According to HISS, PtSe3TaTe (P3m1) has an average DOS within approximately ±0.4 eV of the Fermi level of 0.269 states/eV per atom. At the DFT (r2SCAN) level, Co4Fe (R-3m) shows a net spin moment of 2.00 μB per atom. Experimentally, Fe0.2Co0.8 (alloy) has a saturation moment per atom of 1.95 μB. At the r2SCAN+rVV10 level, TaMnO2F4 (P4/mmm) (1 + 1 superlattice) shows a net spin moment of 0.48 μB per atom. According to DFT (PBEsol), Ba2FHI2 (P2_1/m) (superlattice with 2/2 periodicity) has an average electron effective mass of 0.60 m₀. According to DFT (r2SCAN), C3Ti2W2 (C2/m) has an average volume per atom of 11.3 Å³ per atom. At the DFT (LDA) level, SrC2 (C2/m) shows an E_f of 0.12 eV/atom. In experiments on SrC2 (I4/mmm), the formation enthalpy is -18 kcal/mol, or -0.26 eV/atom (298 K). At the DFT (r2SCAN) level, AuBa2Pt2Sr2Zn (P-6m2) (superlattice with 2/2 periodicity) shows an E_f of -0.65 eV/atom. According to WC, Br2Cl2Li2Mn (Pmm2) (superlattice with 2/2 periodicity) has a net spin moment of 0.71 μB per atom. At the DFT (PBEsol) level, As4BeGeHgSi (I-4) (superlattice with 1/1 periodicity) shows an average volume per atom of 21.7 Å³ per atom. At the DFT (LDA) level, MoIr3 (P63/mmc) (remark: doubtful: it includes the strain energy of another functional's geometry) shows an E_f of -0.35 eV/atom. At the DFT (r2SCAN) level, Ba3GeO (Pm-3m) shows an E_f of -1.50 eV/atom. According to MACE-MPA-0 (machine-learned potential), MnNi5 (Amm2) has a bulk modulus K of 162 GPa. At the r2SCAN-L level, BCRu2Y4Zn2 (P4/mmm) (superlattice with 1/1 periodicity) shows an average DOS within approximately ±0.4 eV of the Fermi level of 0.476 states/eV per atom. At the DFT (LDA) level, ordered AgInSe0.5S0.5Te (R3m) (superlattice with 2/2 periodicity) shows a computed energy band gap of 0.00 eV. At the SevenNet-0 (machine-learned potential) level, Al3Co2Pt (P4/mmm) (remark: doubtful: it relaxed to a cell whose proportions differ from the given one's by over 8%) shows an elastic stiffness c44 of 56.32 GPa, a maximum zone-centre phonon frequency ω_max of the modelled cell of 327.8 1/cm, a Hill-averaged Poisson ratio of 0.396, a longitudinal wave velocity of the polycrystalline aggregate of 5.207 km/s, a shear sound speed (polycrystalline) of 2.157 km/s and a Debye characteristic temperature from elastic data of 311.4 K. According to vdW-DF-cx, AgAuCo2Cu2Sn2 (Pmmm) (superlattice with 1/1 periodicity) has an average DOS within approximately ±0.4 eV of the Fermi level of 0.673 states/eV per atom. According to mBEEF, C3N6ScY (Cm) (superlattice with 1/1 periodicity) has a median photon energy hν for optical transitions of 6.956 eV. According to DFT (r2SCAN), ordered Ba0.5Ca0.5Se0.25S0.25Te0.5 (Pm) (superlattice with 1/1 periodicity) has a mean separation ⟨d⟩ between selenium and its 6 closest neighbors of 3.162 angstrom and a mean separation ⟨d⟩ between sulfur and its 6 closest neighbors of 3.124 angstrom. At the DFT (r2SCAN) level, CoCrCuIn (P4/nmm) (superlattice with 1/1 periodicity) (remark: doubtful: it relaxed to a cell whose proportions differ from the given one's by over 8%) shows a net spin moment of 1.11 μB per atom. At the BEEF-vdW level, BaCaCuLiO4 (Pmm2) (superlattice with 2/2 periodicity) shows a computed energy band gap of 0.35 eV. According to SevenNet-l3i5 (machine-learned potential), Li2Au2Ni (P4/mmm) (1 + 1 superlattice) has an E_f of -0.23 eV/atom. At the optB86b-vdW level, Cr6CuPt (P-4m2) (superlattice with 2/2 periodicity) shows an average DOS within approximately ±0.4 eV of the Fermi level of 1.150 states/eV per atom, an electron spin polarization in an energy window around EF of 0.09 % and a maximum local spin moment of 0.807 μ_B. According to DFT (PBEsol), Au2InSn (P-6m2) (superlattice with 3/3 periodicity) has an average volume per atom of 22.2 Å³ per atom. At the DFT (r2SCAN) level, Ti6MoFe (Pm-3) shows a mass per unit volume of 5.868 g/cc, an average distance from each atom to its closest neighbor of 2.499 angstrom, a lattice constant a of 4.990 angstrom and a mean separation ⟨d⟩ between titanium and its 14 closest neighbors of 2.900 angstrom.